Simulation summary

zinc-blende SiGe (F-43m), Sn substituting for Ge, 1 in 16 by SevenNet-0 (machine-learned potential) -> substitutional energy 0.45 eV
Ga4Al2N5P (P3m1), Zn substituting for Al (next to 4 N), 1 in 8 by r²SCAN -> mean density of states in a window of roughly ±0.4 eV centred on EF 0.035 states/eV per atom
Ga4Al4As3Sb5 (P1, no. 1), Te_Sb (site 5 of 5), 1 of 10 replaced by r²SCAN (remark: doubtful: it includes the strain energy of another functional's geometry) -> substitutional energy 0.20 eV
indium monobismuthide (InBi) (P4/nmm, no. 129), (100) facet, 19.9 Å slab by GGA-PBE -> E_surf 0.40 J m⁻²